DFT results

With r²SCAN, we obtain for GaNdO4Sr [Pna21, #33] a cell volume per atom of 13.2 A^3/atom.
Calculations on TlNi15AlSi7O32 [Cm] with B3LYP yield a volumetric mass density of 5.50 g/cm^3 and an energy above the convex hull of competing phases of 53 meV per atom.
With r²SCAN, we obtain for V3W13SnSb [I4mm] a bulk modulus of 195 GPa.
Calculations on Ba4Sn2RuO10 [I4/mmm] with r²SCAN yield a cell volume per atom of 14.7 A^3/atom.